r2SCAN meta-GGA run on amorphous InGaZnO4 cooled from the melt at 3 K/ps, O atom (bonded to 2 In and 1 Zn; 3.74 Å from the defect) at an O vacancy holding two H (charge 0; as two H on metals; the missing O was bonded to 2 In and 1 Ga; nearest metals Ga at 1.9 Å, In at 2.0 Å, In at 2.5 Å, Zn at 3.1 Å and Ga at 3.4 Å) (remark: such values missed their lab check; a learned potential made the glass) finished: ¹⁷O C_Q = 4.68 MHz, quadrupolar asymmetry parameter η_Q = 0.78